Compound  System  Theory  Remark  Closest approach of the molecule's Hf to any inhibitor C atom [Å]  Height of the precursor Hf atom above the topmost heavy atom of the undisturbed layer [Å]  Adsorbate net charge from Bader analysis [e]
clean (110) facet of W  HfI4 adsorbed on a full inhibitor layer of pyridine (bound by pyridine → C5H4N* + ½ H2; 4.7 per nm²), less one molecule per cell,, 1.48 nm² of surface per supercell  r2SCAN+rVV10  it binds more strongly between the inhibitors  2.54  1.3  -0.13